Simulation summary

Hg₂MgSeTe₂ [No. 119] was studied in SevenNet-l3i5 (machine-learned potential), where its K_0 equals 36 GPa. Within PBE, HfSnSi2O8 [Immm] is found to have a K_0 of 224 GPa. Within SevenNet-l3i5 (machine-learned potential), CoRuPt₂Ni₄ [No. 47] is found to have a K_0 of 218 GPa. Within r2SCAN, fcc Ag is found to have a K_0 of 105 GPa. In the lab, it shows a bulk modulus of 103.6 GPa (fcc, 298 K).